Computed values

AlGa2AsSb2 (space group P3m1, trigonal) (+0.5% biaxial strain parallel to (0001)) was studied in DFT-r2SCAN, where its elastic strain energy equals 0.544 meV per atom and its ⟨σ∥⟩ (tension positive) equals 0.640 GPa.

Within optB88-vdW, Ga4TeSeS2 (space group P3m1, trigonal) (+2% strain along [1-100], no Poisson relaxation) is found to have an elastic strain energy of 2.458 meV per atom and an applied uniaxial stress (σ > 0 for tension) of 1.611 GPa.

Within DFT-PBEsol, Cu3Ni2 (space group I4/mmm, tetragonal) (+3% strain along [110], no Poisson relaxation) is found to have an elastic strain energy of 6.781 meV per atom and an applied uniaxial stress (σ > 0 for tension) of 6.739 GPa.

TiMg2SiO6 (space group R3, rhombohedral) (-1.6% biaxial strain parallel to (10-10)) was studied in rigid-ion Morse (force field), where its elastic strain energy equals 5.347 meV per atom and its ⟨σ∥⟩ (tension positive) equals -5.552 GPa.

Sn5S3Se7 (space group Cm, monoclinic) (+2.4% biaxial strain parallel to (010), zero out-of-plane strain) was studied in PBE+D3(BJ), where its elastic strain energy equals 6.801 meV per atom and its ⟨σ∥⟩ (tension positive) equals 1.759 GPa.

AgLiClBr (space group P4/mmm, tetragonal) (+1.2% biaxial strain parallel to (100)) was studied in MACE-MPA-0 (machine-learned potential), where its elastic strain energy equals 0.885 meV per atom and its ⟨σ∥⟩ (tension positive) equals 0.530 GPa.

SiC (silicon carbide) (space group P3m1, trigonal) (+1% strain applied along the [0001] axis) was studied in EDIP (force field), where its elastic strain energy equals 1.303 meV per atom and its applied uniaxial stress (σ > 0 for tension) equals 4.047 GPa.

Ti3GeO8 (space group P3m1, trigonal) (-1% biaxial strain parallel to (11-20)) was studied in MACE-MPA-0 (machine-learned potential) (remark: doubtful: the cells may differ in a second way, such as a distortion that only some of them made, so their differences needn't come from the stated change), where its elastic strain energy equals -6.729 meV per atom and its ⟨σ∥⟩ (tension positive) equals 1.026 GPa.

Within MACE-MPA-0 (machine-learned potential), FeB-type NiY (+0.8% biaxial strain parallel to (001)) is found to have an elastic strain energy of 0.793 meV per atom and a ⟨σ∥⟩ (tension positive) of 0.774 GPa.

Within DFT-PBEsol, cubic double perovskite barium zinc tungstate (-2.4% strain applied along the [110] axis) is found to have an elastic strain energy of 4.559 meV per atom and an applied uniaxial stress (σ > 0 for tension) of -4.527 GPa.

Within DFT-PBEsol, BaNCSCl (space group P21/m, monoclinic) (-1.5% strain applied along the [010] axis) is found to have an elastic strain energy of 0.489 meV per atom and an applied uniaxial stress (σ > 0 for tension) of -0.463 GPa.

tetradymite-type Sb2SeTe2 (-2% biaxial strain parallel to (0001)) was studied in DFT (LDA), where its elastic strain energy equals 6.745 meV per atom and its ⟨σ∥⟩ (tension positive) equals -1.832 GPa.

Within CHGNet 0.3.0+D3(BJ) (machine-learned potential), cubic barium stannate (+0.5% strain applied along the [001] axis) is found to have an elastic strain energy of 0.216 meV per atom and an applied uniaxial stress (σ > 0 for tension) of 0.965 GPa.

Within MACE-MPA-0 (machine-learned potential), In5N2P3 (space group Imm2, orthorhombic) (-1.5% strain applied along the [100] axis) is found to have an elastic strain energy of 1.290 meV per atom and an applied uniaxial stress (σ > 0 for tension) of -1.275 GPa.

Zn2SnGeO6 (space group R3) (+1.5% biaxial strain in the (10-10) plane, other dimensions held) was studied in rigid-ion Morse (force field), where its elastic strain energy equals 6.845 meV per atom and its ⟨σ∥⟩ (tension positive) equals 6.880 GPa.

NiPtIr2Si4 (space group Pm, monoclinic) (-3% biaxial strain parallel to (100)) was studied in SevenNet-0 (machine-learned potential), where its elastic strain energy equals 18.81 meV per atom and its ⟨σ∥⟩ (tension positive) equals -6.814 GPa.

Within GFN1-xTB (tight binding), In4GaP2As3 (space group R3m) (+0.5% biaxial strain in the (11-20) plane) is found to have an elastic strain energy of 0.356 meV per atom and a ⟨σ∥⟩ (tension positive) of 0.443 GPa.

MoHfN2 (space group P-3m1, trigonal) (+1.6% biaxial strain parallel to (10-10), zero out-of-plane strain) was studied in DFT-r2SCAN, where its elastic strain energy equals 13.25 meV per atom and its ⟨σ∥⟩ (tension positive) equals 11.70 GPa.

Ni2Co3Si10 (space group Immm, orthorhombic) (under +3.6% shear between [001] and [100]) was studied in PET-OMat-S (machine-learned potential), where its elastic strain energy equals 2.007 meV per atom and its shear stress equals 1.409 GPa.

Within DFT (LDA), CuK5Sb2 (space group R-3m, rhombohedral) (-1.2% biaxial strain parallel to (0001)) is found to have an elastic strain energy of 1.559 meV per atom and a ⟨σ∥⟩ (tension positive) of -0.667 GPa.

Within WC, beta-Si3N4 (space group P63/m) (+2.25% uniaxial strain along [0001]) is found to have an elastic strain energy of 7.775 meV per atom and an applied uniaxial stress (σ > 0 for tension) of 10.36 GPa.

Within DFT (LDA), SrCu2O2 (space group I41/amd) (+2% biaxial strain in the (001) plane) is found to have an elastic strain energy of 3.756 meV per atom and a ⟨σ∥⟩ (tension positive) of 2.116 GPa.

Within Stillinger-Weber (force field), HgCd4Se5 (space group I-4m2, tetragonal) (+1% biaxial strain parallel to (100)) is found to have an elastic strain energy of 1.776 meV per atom and a ⟨σ∥⟩ (tension positive) of 1.017 GPa.

Within DFT-PBEsol, VHf7 (space group P-6m2, hexagonal) (-1% biaxial strain parallel to (0001)) (remark: doubtful) is found to have an elastic strain energy of 2.446 meV per atom and a ⟨σ∥⟩ (tension positive) of -1.908 GPa.

HgCdCe2O6 (space group R32, rhombohedral) (+3.6% biaxial strain parallel to (11-20), zero out-of-plane strain) was studied in CHGNet 0.3.0+D3(BJ) (machine-learned potential), where its elastic strain energy equals 26.82 meV per atom and its ⟨σ∥⟩ (tension positive) equals 7.338 GPa.

W2V2S5Te3 (space group Cm) (-1.2% biaxial strain in the (100) plane) was studied in PBE+D3(BJ), where its elastic strain energy equals 3.634 meV per atom and its ⟨σ∥⟩ (tension positive) equals -1.843 GPa.

Within PET-OMAD-S+D3(BJ) (machine-learned potential), TiZrHf2O8 (space group Pm, monoclinic) (-3.6% strain along [001], no Poisson relaxation) is found to have an elastic strain energy of 10.69 meV per atom and an applied uniaxial stress (σ > 0 for tension) of -8.866 GPa.

Within DFT-r2SCAN, Al7GaAs8 (space group P-4m2, tetragonal) (+3% biaxial strain parallel to (001)) is found to have an elastic strain energy of 14.50 meV per atom and a ⟨σ∥⟩ (tension positive) of 3.276 GPa.

SnTiSe4 (space group P3m1, trigonal) (+1% biaxial strain parallel to (0001)) was studied in PBE+D3(BJ), where its elastic strain energy equals 1.242 meV per atom and its ⟨σ∥⟩ (tension positive) equals 0.912 GPa.

Within MACE-MPA-0 (machine-learned potential), VCuOTe (space group P4/nmm, tetragonal) (-1% biaxial strain parallel to (001)) is found to have an elastic strain energy of 1.298 meV per atom and a ⟨σ∥⟩ (tension positive) of -1.258 GPa.

novgorodovaite (CaCH2O3Cl) (+2% biaxial strain parallel to (001), zero out-of-plane strain) was studied in DFT-r2SCAN, where its elastic strain energy equals 3.669 meV per atom and its ⟨σ∥⟩ (tension positive) equals 2.913 GPa.

Within GFN1-xTB (tight binding), zinc-blende silver iodide (+3% biaxial strain parallel to (001)) is found to have an elastic strain energy of 5.983 meV per atom and a ⟨σ∥⟩ (tension positive) of 0.890 GPa.